{"compound": "tetragonal TaCo4Al5 intermetallic", "space_group": "P4/mmm", "method": "DFT (r2SCAN)", "11 component of the elastic stiffness tensor in Voigt notation [GPa]": 320, "12 component of the elastic stiffness tensor in Voigt notation [GPa]": 101, "13 component of the elastic stiffness tensor in Voigt notation [GPa]": 125, "33 component of the elastic stiffness tensor in Voigt notation [GPa]": 258, "44 component of the elastic stiffness tensor in Voigt notation [GPa]": 152, "66 component of the elastic stiffness tensor in Voigt notation [GPa]": 122}
{"compound": "orthorhombic lithium thallium copper chloride Li2TlCuCl4", "space_group": "Cmcm", "method": "hybrid DFT (HSE06)", "calculated bandgap [eV]": 2.99}
{"compound": "tetragonal TaW4Ir5 intermetallic", "space_group": "P4/mmm", "method": "DFT (r2SCAN)", "electronic DOS at the Fermi energy [per eV per atom]": 0.46}
{"compound": "monoclinic potassium protactinium neptunium sulfide K2PaNp2S6", "space_group": "C2/m", "method": "r2SCAN+rVV10", "V/N [Å^3/atom]": 29.2}
{"compound": "monoclinic Mn4Al3 intermetallic", "space_group": "C2/m", "method": "DFT (r2SCAN)", "number of 3d electrons per manganese atom in filled states": 5.7, "occupied Mn 3d band center relative to the Fermi level [eV]": -3.02, "number of 3p electrons per aluminum atom in filled states": 2.6, "occupied Al 3p band center relative to the Fermi level [eV]": -3.75}
{"compound": "trigonal potassium scandium vanadium oxide K3ScV2O8", "space_group": "P-3m1", "method": "r2SCAN with spin–orbit coupling", "spin-splitting energy ΔE (VB) [meV]": 0.00, "linear spin-splitting coefficient for holes [eV Å]": 0.00, "spin splitting ΔCB [meV]": 0.00, "k-linear conduction-band spin-splitting coefficient [eV Å]": 0.00}
{"compound": "rhombohedral Ti5V8 intermetallic", "space_group": "R-3m", "method": "DFT (r2SCAN)", "electronic DOS at the Fermi energy [per eV per atom]": 1.32}
{"compound": "orthorhombic La4Pt3Sn intermetallic", "space_group": "Pmm2", "method": "DFT (r2SCAN)", "K0 [GPa]": 79}
{"compound": "monoclinic NbCs2Br4F2", "space_group": "C2/m", "method": "r2SCAN+rVV10", "heat of formation [eV/atom]": -2.19}
{"compound": "PtS2Cl2", "space_group": "C2/m", "method": "r2SCAN with spin–orbit coupling", "spin-splitting energy ΔE (VB) [meV]": 0.00, "linear spin-splitting coefficient for holes [eV Å]": 0.00, "spin splitting ΔCB [meV]": 0.00, "k-linear conduction-band spin-splitting coefficient [eV Å]": 0.00}
{"compound": "monoclinic Y6Si2SbSe3", "space_group": "C2/m", "method": "r2SCAN+rVV10", "perceptual lightness L*": 65, "color coordinate a*": 2, "b* (CIELAB color)": 1, "chroma C*": 2}
{"compound": "monoclinic rubidium uranium plutonium telluride Rb3UPu2Te6", "space_group": "C2/m", "method": "r2SCAN+rVV10", "heat of formation [eV/atom]": -1.39}
{"compound": "rhombohedral C22H28Cl6O9", "space_group": "R3m", "method": "r2SCAN+rVV10", "mean C Bader volume [Å^3]": 7.9, "mean H Bader volume [Å^3]": 5.5, "mean O Bader volume [Å^3]": 15.4, "mean Cl Bader volume [Å^3]": 29.9}
{"compound": "tetragonal Mn2FeRh intermetallic", "space_group": "I-4m2", "method": "DFT (r2SCAN)", "450 nm reflectance [%]": 55, "550 nm reflectance [%]": 56, "633 nm reflectance [%]": 56, "650 nm reflectance [%]": 57}
{"compound": "cubic NaAu2 intermetallic", "space_group": "Fd-3m", "method": "DFT (r2SCAN)", "ε2^inter(0.5 eV)": 16, "ε2^inter(0.75 eV)": 14, "ε2^inter(1 eV)": 22, "ε2^inter(1.25 eV)": 47, "ε2^inter(1.5 eV)": 22, "ε2^inter(2 eV)": 5.8}
{"compound": "hexagonal lanthanum rhodium antimonide La6RhSb2", "space_group": "P-62m", "method": "r2SCAN+rVV10", "minimum lanthanum–rhodium bond distance d_min [angstrom]": 2.96, "minimum lanthanum–antimony bond distance d_min [angstrom]": 3.37}
{"compound": "monoclinic sodium magnesium zirconium telluride Na2MgZrTe4", "space_group": "P2/m", "method": "hybrid DFT (HSE06)", "calculated bandgap [eV]": 0.67}
{"compound": "tetragonal Ca5Cu2Au intermetallic", "space_group": "I4/mcm", "method": "DFT (r2SCAN)", "ε2^inter(0.5 eV)": 60, "ε2^inter(0.75 eV)": 52, "ε2^inter(1 eV)": 41, "ε2^inter(1.25 eV)": 24, "ε2^inter(1.5 eV)": 16, "ε2^inter(2 eV)": 8.5}
{"compound": "triclinic barium molybdenum nitride Ba2MoN3", "space_group": "P-1", "method": "DFT (r2SCAN)", "44 component of the elastic stiffness tensor in Voigt notation [GPa]": 37.4, "55 component of the elastic stiffness tensor in Voigt notation [GPa]": 29.9, "66 component of the elastic stiffness tensor in Voigt notation [GPa]": 24.6, "14 component of the elastic stiffness tensor in Voigt notation [GPa]": 2.7, "15 component of the elastic stiffness tensor in Voigt notation [GPa]": -4.6, "16 component of the elastic stiffness tensor in Voigt notation [GPa]": -7.0}
{"compound": "orthorhombic Ba3B2O6", "space_group": "Pnnm", "method": "DFT (r2SCAN)", "effective electron mass in the c direction [m_e]": 0.55, "conduction-band effective mass along a [m_e]": 0.67, "conduction-band effective mass along b [m_e]": 0.79}
{"compound": "orthorhombic HoPdGa intermetallic", "space_group": "Pnma", "method": "DFT (r2SCAN)", "mean Ho Bader volume [Å^3]": 16.3, "mean Pd Bader volume [Å^3]": 23.3, "mean Ga Bader volume [Å^3]": 17.9}
{"compound": "monoclinic Sn3Mn3Te2O16", "space_group": "Cm", "method": "r2SCAN+U", "number of 5s electrons per tellurium atom in filled states": 0.7, "tellurium 5s band centre (filled states only, valence band top at zero) [eV]": -11.44, "number of 5p electrons per tellurium atom in filled states": 1.3, "tellurium 5p band centre (filled states only, valence band top at zero) [eV]": -7.11, "number of 2p electrons per oxygen atom in filled states": 5.0, "oxygen 2p band centre (filled states only, valence band top at zero) [eV]": -4.26}
{"compound": "cubic calcium lanthanum antimonide CaLa3Sb4", "space_group": "Pm-3m", "method": "r2SCAN+rVV10", "absorption cross section per particle volume (C_abs/V) for a small sphere immersed in water, 400 to 700 nm [μm²/μm³]": 12, "absorption cross section per particle volume (C_abs/V) for a small sphere immersed in water, 700 to 1350 nm [μm²/μm³]": 9.8}
{"compound": "monoclinic zirconium vanadium carbide Zr2V2C3", "space_group": "C2/m", "method": "DFT (r2SCAN)", "mean Bader charge on zirconium atoms [e]": 1.75, "mean Bader charge on vanadium atoms [e]": 1.22, "mean Bader charge on carbon atoms [e]": -1.98}